Calculated properties

LaGaN2 in P3_121, No. 152, -3.6% uniaxial strain along [0001] by HSE06 -> average volume per atom 14.8 A^3/atom